Calculated properties

At the ωB97X-D3(BJ) level, the gas-phase ligand exchange Nb(CH3)F4 + Al(CH3)3 → Nb(CH3)2F3 + Al(CH3)2F shows a S(products) − S(reactants) at 298 K and 1 bar of 4.2 J/(mol K) and a zero-point energy difference (products minus reactants) of 1.6 kJ/mol.